Formula, Symmetry, Theory, Reflectivity at 450 nm [%], Reflectivity at 550 nm [%], Reflectivity at 633 nm [%], Reflectivity at 650 nm [%]
PtAgAu2, P4/mmm, r2SCAN, 56, 61, 63, 63
Ba₃Ag₄Al₂ intermetallic, #12, r2SCAN, 48, 53, 57, 58